First-principles data

Crystal; Case; Functional; d_Ti–N (newly formed bond, final state) [angstrom]
(NH2 + H)/AlN(10-10) at a coverage of one NH2 on each surface Al and one H on each surface N; reaction N-H* + Ti(OiPr)4 → N-Ti(OiPr)3* + iPrOH (first ligand exchange), cell area 0.93 nm²; r2SCAN+rVV10; 1.94